compound  system  theory  remark  segregation energy at the preferred site with respect to the substitutional position in bulk Ru (negative = exothermic) [eV]
Ti-doped (10-13)[1-210] symmetric tilt GB in hcp Ru  Γ = 1/0.67 atoms/nm²  r2SCAN meta-GGA  this method missed its lab check  -0.43
Ag at the coincidence interface of Ru(0001) with β-Si3N4(0001)  1 solute per 1.58 nm², 25:3 surface unit cell match, twist angle 30°, Si3N4 strain 2.6% and 2.6%  GGA-PBEsol  not checked against measurements; an idealized interface, with no sites tried inside the Si3N4  -1.48
W at the coincidence interface of Ru(0001) with Al-terminated α-Al2O3(0001)  1 solute per 0.76 nm², 3:1 surface unit cell match, twist angle 30°, Al2O3 strain -1.6% and -1.6%  GGA-PBEsol  not checked against measurements; an idealized interface, with no sites tried inside the Al2O3; the cell's two interfaces act on each other across the thin layer  -0.37